r2SCAN+rVV10 run on Cu2SiP2 in Pmmm, pressurized to 5 GPa (remark: doubtful) finished: electronic DOS in a window of about ±0.2 eV centered on the Fermi energy = 0.349 states/eV per atom
DFT-r2SCAN run on LaBiFe2O6 in R3, spin-restricted finished: electronic DOS in a window of about ±0.2 eV centered on the Fermi energy = 1.265 states/eV per atom, E − E_FM (reference started ferromagnetic) = 1135 meV per Fe atom
DFT-PBE run on Ta2Mo3Co3 in Amm2, pressurized to 10 GPa finished: electronic DOS in a window of about ±0.2 eV centered on the Fermi energy = 1.209 states/eV per atom
DFT-r2SCAN run on MnFeSb in P-62m, constrained to the MnFeAs lattice finished: electronic DOS in a window of about ±0.2 eV centered on the Fermi energy = 0.295 states/eV per atom, spin polarisation near the Fermi level = 7.29 %, highest spin moment of any atom = 3.199 μB
DFT-PBEsol run on B2 CuTi finished: electronic DOS in a window of about ±0.2 eV centered on the Fermi energy = 1.856 states/eV per atom, average Fermi velocity = 2.032 10⁵ m/s
rev-vdW-DF2 run on NaFeH4 in Cmmm finished: electronic DOS in a window of about ±0.2 eV centered on the Fermi energy = 0.510 states/eV per atom, spin polarisation near the Fermi level = -87.71 %, highest spin moment of any atom = 1.840 μB
PW91 run on Ba2RuNbO6 in P4/mmm finished: electronic DOS in a window of about ±0.2 eV centered on the Fermi energy = 0.250 states/eV per atom, highest spin moment of any atom = 0.932 μB
PBE+SOC run on AuCu3-type ScIn3 in Pm-3m finished: electronic DOS in a window of about ±0.2 eV centered on the Fermi energy = 0.498 states/eV per atom, average Fermi velocity = 6.307 10⁵ m/s
WC run on Co2Ni2BiAs3 in Pmm2, pressurized to 20 GPa finished: electronic DOS in a window of about ±0.2 eV centered on the Fermi energy = 0.565 states/eV per atom
AM05 run on NiAs-type titanium monoantimonide, +2% strain applied along the [0001] axis finished: electronic DOS in a window of about ±0.2 eV centered on the Fermi energy = 0.933 states/eV per atom, average Fermi velocity = 2.562 10⁵ m/s
LAK run on ScCd3 in Fm-3m, at 3 GPa finished: electronic DOS in a window of about ±0.2 eV centered on the Fermi energy = 0.345 states/eV per atom, average Fermi velocity = 7.451 10⁵ m/s
DFT-PBEsol run on cobalt aluminide in P213, +4.5% (111) biaxial strain finished: electronic DOS in a window of about ±0.2 eV centered on the Fermi energy = 0.936 states/eV per atom, average in-plane stress (tensile positive) = 11.38 GPa
PW91 run on Fe4C in Pm-3m finished: electronic DOS in a window of about ±0.2 eV centered on the Fermi energy = 1.112 states/eV per atom, spin polarisation near the Fermi level = -50.47 %, highest spin moment of any atom = 2.929 μB
rSCAN run on ScHf2Nb in Pmm2, +1.5% (001) biaxial strain finished: electronic DOS in a window of about ±0.2 eV centered on the Fermi energy = 0.823 states/eV per atom, average Fermi velocity = 3.171 10⁵ m/s
DFT-PBE run on PdAuSn2 in P-3m1, +1.5% uniaxial strain along [0001] finished: electronic DOS in a window of about ±0.2 eV centered on the Fermi energy = 0.375 states/eV per atom, average Fermi velocity = 8.924 10⁵ m/s, total energy per atom referenced to zero strain = 1.570 meV per atom, stress along the uniaxial loading direction (positive for tension) = 1.293 GPa
PBE+D3(BJ) run on TiMoS2Se2 in P3m1 (remark: doubtful) finished: electronic DOS in a window of about ±0.2 eV centered on the Fermi energy = 0.215 states/eV per atom
RPBE run on MnFeCo2Ni4 in P-4m2 finished: electronic DOS in a window of about ±0.2 eV centered on the Fermi energy = 0.905 states/eV per atom, spin polarisation near the Fermi level = -35.75 %, highest spin moment of any atom = 3.249 μB
DFT-PBEsol run on BaPtIn in P-6m2 finished: electronic DOS in a window of about ±0.2 eV centered on the Fermi energy = 0.731 states/eV per atom, average Fermi velocity = 4.486 10⁵ m/s
DFT (LDA) run on RuPtS4 in Cmmm, pressurized to 9 GPa finished: electronic DOS in a window of about ±0.2 eV centered on the Fermi energy = 0.834 states/eV per atom
vdW-DF-C09 run on PdCo3GeSi3 in R3, -1% biaxial strain in the (0001) plane finished: electronic DOS in a window of about ±0.2 eV centered on the Fermi energy = 0.440 states/eV per atom
PBE+D3(BJ) run on mitrofanovite Pt3Te4, +1% (0001) biaxial strain finished: electronic DOS in a window of about ±0.2 eV centered on the Fermi energy = 0.330 states/eV per atom, total energy per atom referenced to zero strain = 2.428 meV per atom, average in-plane stress (tensile positive) = 1.697 GPa
DFT-PBE run on ordered ZnS0.75Se0.25 in R-3m, pressurized to 1.5 GPa finished: electronic DOS in a window of about ±0.2 eV centered on the Fermi energy = 0.149 states/eV per atom
DFT-PBEsol run on ThCr2Si2-type LaPd2As2 finished: electronic DOS in a window of about ±0.2 eV centered on the Fermi energy = 0.339 states/eV per atom
DFT (LDA) run on Fe2Co3Ni3 in P-4m2, -0.5% (001) biaxial strain finished: electronic DOS in a window of about ±0.2 eV centered on the Fermi energy = 0.877 states/eV per atom, spin polarisation near the Fermi level = -29.78 %, highest spin moment of any atom = 2.562 μB, total energy per atom referenced to zero strain = 0.552 meV per atom, average in-plane stress (tensile positive) = -1.463 GPa
DFT-PBEsol run on Ti3MoSi3Ge in Pmm2, under biaxial strain of +2.4% in the (100) plane, other dimensions fixed finished: electronic DOS in a window of about ±0.2 eV centered on the Fermi energy = 0.630 states/eV per atom, total energy per atom referenced to zero strain = 14.96 meV per atom, average in-plane stress (tensile positive) = 7.079 GPa
DFT-PBE run on HgPbO3 in R32 (remark: doubtful) finished: electronic DOS in a window of about ±0.2 eV centered on the Fermi energy = 0.149 states/eV per atom
DFT-PBE run on Mn2FeCo in Pmmm, +0.5% (001) biaxial strain finished: electronic DOS in a window of about ±0.2 eV centered on the Fermi energy = 1.244 states/eV per atom, average Fermi velocity = 2.249 10⁵ m/s, spin polarisation near the Fermi level = 45.66 %, highest spin moment of any atom = 2.263 μB
DFT-PBE run on AgHgO in P4/mmm finished: electronic DOS in a window of about ±0.2 eV centered on the Fermi energy = 0.401 states/eV per atom, average Fermi velocity = 5.267 10⁵ m/s, second-order elastic constant C11 = 62.78 GPa, second-order elastic constant C12 = 44.89 GPa, second-order elastic constant C13 = 47.85 GPa, second-order elastic constant C33 = 176.2 GPa
DFT (LDA) run on RuB2-type osmium diboride finished: electronic DOS in a window of about ±0.2 eV centered on the Fermi energy = 0.207 states/eV per atom
revPBE run on CoMn in R-3m finished: electronic DOS in a window of about ±0.2 eV centered on the Fermi energy = 1.536 states/eV per atom, average Fermi velocity = 2.923 10⁵ m/s, spin polarisation near the Fermi level = 8.93 %, highest spin moment of any atom = 0.663 μB
DFT-PBEsol run on MoTi3Si4 in Pmmm finished: electronic DOS in a window of about ±0.2 eV centered on the Fermi energy = 0.605 states/eV per atom
PBE+D4 run on Hg2PBr in R3m, +1.5% (0001) biaxial strain finished: electronic DOS in a window of about ±0.2 eV centered on the Fermi energy = 0.120 states/eV per atom